Computed values

DFT-r2SCAN gives Ti$_6$VZn$_5$ (Cmmm) an E$_{form}$ of -0.2 eV per atom. DFT-r2SCAN gives Hf$_3$Ru$_4$Ga (Pmmm) a d$_{NN}$(Hf–Ru) of 2.67 Å and a d$_{NN}$(Ru–Ga) of 2.72 Å. DFT-r2SCAN gives SrIn$_4$Sn (P6/mmm) an average net Bader charge per Sr atom of 1.34 e, an average net Bader charge per In atom of -0.26 e and an average net Bader charge per Sn atom of -0.28 e. r2SCAN+U predicts that Ni$_3$OF$_5$ (Amm2) has a conduction-band effective mass along b of 15 m_0 and an electron effective mass along c of 20 m_0.